According to r2SCAN on HSE06 geometries, interstitial O in polar orthorhombic HfO$_2$ in Pca2$_1$, orthorhombic (charge +1, spin 1/2, about C1 symmetry, nucleus: O with 3 Hf at 2.04 to 2.17 Å, 2.43 Å from the atom with the most spin) (remark: this charge is never the stable one; the electron may be partly the host's own) has an eQV_zz/h at the ¹⁷O nucleus of 1.10 MHz and a Voronoi atomic spin population ρ of 0.069 electrons.

According to PBEsol on HSE06 geometries, the Ti vacancy in rutile (TiO$_2$) (charge -3, spin 1/2, about C1 symmetry, nucleus: O with 3 Ti at 1.93 to 2.01 Å, 2.66 Å from the atom with the most spin) (remark: this charge is never the stable one; the sign means little, as η is near 1) has an eQV_zz/h at the ¹⁷O nucleus of 0.79 MHz.

At the r2SCAN on HSE06 geometries level, the vacancy–H complex (V$_{\mathrm{Ge}}$–H$_{\mathrm{i}}$) in rutile GeO$_2$ in P4$_2$/mnm, tetragonal (charge -2, spin 1/2, about Cs symmetry, nucleus: O with 3 Ge at 1.87 to 1.91 Å, 2.66 Å from the atom with the most spin, mean of 2 alike) shows an eQV_zz/h at the ¹⁷O nucleus of 7.33 MHz and a Voronoi atomic spin population ρ of 0.024 electrons.

At the DFT-HSE06 level, Ge on Al's site next to interstitial H in alpha-Al2O3 in R-3c (charge +1, spin 1/2, about C1 symmetry, nucleus: O with 3 Al at 1.85 to 1.99 Å and 1 Ge at 1.93 Å, 1.93 Å from the atom with the most spin) (remark: this charge is never the stable one; the sign means little, as η is near 1) shows an eQV_zz/h at the ¹⁷O nucleus of -2.70 MHz and a nuclear quadrupole coupling asymmetry η of 0.94.